Q: What does r²SCAN+rVV10 give for a surface Ga atom (bonded to 4 O, and to 2 O of the adsorbate; 1.9 Å below the adsorbate-free surface's top heavy atom) beside the adsorbed product of the step OH* + HCOOH → O2CH* + H2O on OH-covered β-Ga2O3(010) (terminal hydroxyl density 5.8 nm⁻², bridging hydroxyl density 5.8 nm⁻²) (adsorption density 0.73 nm⁻²) (remark: the product may have lower forms)?
A: The shortest Ga–O bond is 1.90 Å, the d_max(Ga–O) is 1.99 Å, the shortest Ga–O_ads bond distance is 2.06 Å and the length of the longest gallium–oxygen bond to the adsorbed species is 2.12 Å.